First-principles data

Cu₁₃Ni₂(001) (space group P1̄, triclinic), 13.9 Å thin film by PBEsol → D(E) averaged from about 0.2 eV below to about 0.2 eV above E_F 0.433 states/eV per atom
Ag₄Zr, (001)-cut slab, parent-cubic {110} orientation, thickness of about 14 Å, with replacement of the outermost silver by copper by PBEsol → D(E) averaged from about 0.2 eV below to about 0.2 eV above E_F 0.486 states/eV per atom
Hf2Nb2Zn (space group I4/mmm) by HSEsol → D(E) averaged from about 0.2 eV below to about 0.2 eV above E_F 0.758 states/eV per atom
Pd₃Ti(100) (space group I4/mmm, tetragonal), 7.7 Å thin film by PBEsol → D(E) averaged from about 0.2 eV below to about 0.2 eV above E_F 0.624 states/eV per atom
SrAg5Se4 (space group Immm), (100) surface, 4.2 Å film by PBEsol → D(E) averaged from about 0.2 eV below to about 0.2 eV above E_F 0.438 states/eV per atom
NiMnSe₂ (space group P3̄m1, trigonal) by TM (remark: doubtful) → D(E) averaged from about 0.2 eV below to about 0.2 eV above E_F 0.113 states/eV per atom, electron spin polarization in an energy window around E_F 91.17 %, largest local magnetic moment (spin contribution) 4.123 Bohr magnetons
VTa₂C₂, (112̄0)-cut slab, thickness t ≈ 9 Å (ordered-cell indices), Nb substitution at the outermost Ta sites by HSE06 → D(E) averaged from about 0.2 eV below to about 0.2 eV above E_F 0.299 states/eV per atom, electron spin polarization in an energy window around E_F 2.16 %, largest local magnetic moment (spin contribution) 0.714 Bohr magnetons
PdTa(100) (space group P4/nmm, tetragonal), 6.6 Å thin film by rVV10 → D(E) averaged from about 0.2 eV below to about 0.2 eV above E_F 1.313 states/eV per atom
SrAuAg (space group P-6m2), (11-20) surface, 4.7 Å film by PBEsol → D(E) averaged from about 0.2 eV below to about 0.2 eV above E_F 0.475 states/eV per atom
UPS (space group P4/nmm, tetragonal) by TM → D(E) averaged from about 0.2 eV below to about 0.2 eV above E_F 1.397 states/eV per atom, electron spin polarization in an energy window around E_F 76.32 %, largest local magnetic moment (spin contribution) 2.032 Bohr magnetons; vs observed: ordered moment 1.6 μB (ZrSiS type, for U)
Ni₄S, (001)-cut slab, thickness of about 10 Å, with substitution of the outermost Ni by Pd by rMS-RPBEl → D(E) averaged from about 0.2 eV below to about 0.2 eV above E_F 0.794 states/eV per atom
Hf₂Sc₃N₄ (space group C2/m, monoclinic) by HSE06 → D(E) averaged from about 0.2 eV below to about 0.2 eV above E_F 0.238 states/eV per atom